1. orthorhombic SrHN (Cmcm, no. 63), (001) surface plane, 13.6 Å film: DFT (LDA) electron affinity 1.80 eV
2. monoclinic HfPt₂Se₃Te₃ (Cm, no. 8), 2D slab, 1 layer: optB88-vdW (remark: doubtful) electron affinity 4.55 eV
3. monoclinic KCl₂ (C2/m, no. 12), (010) surface plane, 4.3 Å film: TPSS electron affinity 3.22 eV
4. orthorhombic ordered Mg₀.₄Zn₀.₆S (Imm2, no. 44), (100) surface plane, 7.7 Å film: r2SCAN+D4 electron affinity 3.05 eV
5. orthorhombic Cd₃SSeTe (Imm2, no. 44), (100) surface plane, 4.4 Å film: DFT-PBEsol electron affinity 3.73 eV
6. rhombohedral ZnInAsTe (R3m, no. 160), (11-20) surface plane, 6.4 Å film: DFT-r2SCAN electron affinity 4.23 eV
7. GeSi2 (I41/amd), (001) surface, 12.4 Å film, hydrogen-capped: HSE12s electron affinity 3.67 eV
8. BiSbSe2Te (P21/m), sheet, 1 layer: r2SCAN+D3(BJ) electron affinity 4.63 eV
9. MnPt₂Se₆, 2D slab: DFT-HSE06 electron affinity 4.99 eV
10. InAl2NP2 (Imm2), (100) surface, 7.5 Å film: HSE12s electron affinity 3.62 eV
11. monoclinic ordered W₀.₅Mo₀.₅SSe (C2/m, no. 12), 2D slab, 2 layers: vdW-DF3-opt2 electron affinity 4.61 eV
12. ScBiO3 (Pnma), (100) surface, 8.8 Å film: DFT-r2SCAN electron affinity 3.16 eV
13. orthorhombic BaCaZnP₂ (Cmc2₁, no. 36), (100) surface plane, 4.2 Å film: DFT-HSE06 electron affinity 1.38 eV
14. monoclinic ordered Mg₀.₂₅Zn₀.₇₅Se₀.₂₅Te₀.₇₅ (Cm, no. 8), (010) surface plane, 10.7 Å film: DFT-r2SCAN electron affinity 3.32 eV
15. α-calcium difluoride, (311) surface plane, 11.4 Å film: r2SCAN+D4 electron affinity 1.08 eV
16. MgGa2GeO6 (C2/c), (100) surface, 8.3 Å film: DFT-HSE06 electron affinity 4.12 eV